Measurements on unstrained In2O3 (corundum (α), R-3c) find an optical gap of 3.7 eV. DFT (PBEsol) gives rhombohedral indium(III) oxide (-1.5% biaxial strain in the (11-20) plane) a theoretical band gap of 1.18 eV.
DFT (PBEsol) gives Rh2Ge (rhodium germanide) (space group P-62m, No. 189) (on the lattice of Pd2Ge) a theoretical band gap of 0.00 eV.
r2SCAN meta-GGA predicts that FeAlF5 (iron aluminum fluoride) (space group Immm, No. 71) has a net magnetic moment of 0.57 μB/atom.
DFT-LDA gives Mg5S4Te (space group I-4m2, No. 119) (+1.5% biaxial strain in the (001) plane) a volume of 24.2 Å³/atom.